DFT results

We ran r²SCAN on TaRhGe (F-43m, No. 216) and found that its computed least direct gap slope with log volume is 0.06 eV and its hydrostatic bulk modulus is 200 GPa.
We ran r2SCAN+rVV10 on Cs2KCa2Br7 (I4/mmm, No. 139) and found that its mean Bader charge (Cs) is 0.86 e, its mean Bader charge (K) is 0.91 e, its mean Bader charge (Ca) is 1.54 e and its mean Bader charge (Br) is -0.82 e.
We ran r²SCAN on LaTiSi (P4/nmm) and found that its log moment slope with log volume is 0.46 and its hydrostatic bulk modulus is 62.0 GPa.
When Y2SnSe (I41/amd, No. 141) is calculated with r2SCAN+rVV10, the states at Fermi level with spin-orbit coupling is 0.17 per eV per atom.
When Ni3Rh13 (Amm2, No. 38) is calculated with r²SCAN, the mean Bader charge (Ni) is 0.24 e and the mean Bader charge (Rh) is -0.06 e.
We ran r²SCAN on Sr2Au4AlSn3 (P-4m2, No. 115) and found that its colour CIELAB (L*) is 80, its colour CIELAB (a*) is -3, its colour CIELAB (b*) is 6 and its colour CIELAB (C*) is 7.
We ran r²SCAN on Au6In2Ga (P-3m1) and found that its reflectance (450 nm) is 60 %, its reflectance (550 nm) is 53 %, its reflectance (633 nm) is 60 % and its reflectance (650 nm) is 62 %.
When NiIrSn2 (Pnnm) is calculated with r²SCAN, the interband ε2 (3 eV) is 9.3 and the interband ε2 (5 eV) is 11.
We ran r2SCAN+U shifted to the HSE06 gap on Fe3O2(BO3) (Pbam, No. 55) and found that its refractive index at 589 nm (along a) is 1.38, its refractive index at 589 nm (along b) is 1.90 and its refractive index at 589 nm (along c) is 2.16.
We ran r²SCAN on AsIO5 (Cc) and found that its distance to the next valence band is 0.45 eV.
When K3Sc2TiTe6 (C2/m, No. 12) is calculated with r2SCAN+rVV10, the distance to the next valence band of its spin is 0.11 eV.
When Y4PdAg3 (P4/mmm, No. 123) is calculated with r²SCAN, the states at the Fermi level is 0.62 per eV per atom.